Simulation summary

Crystal, Symmetry, Method, Volume [Å^3/atom]
cubic TiWCr₄, F4̄3m, r2SCAN, 13